Computed values

1. Cs2Hg2Br2ICl3 (Pm): r²SCAN (remark: doubtful: the cell and its end members may not have kept one structure) energy of mixing from CsHgBrI2 and CsHgBrCl2 in the P21/m structure 5.222 meV/atom
2. CsHgBrICl (P21/m): PBEsol (remark: doubtful: the cell and its end members may not have kept one structure) energy of mixing from CsHgBrI2 and CsHgBrCl2 in the P21/m structure -4.650 meV/atom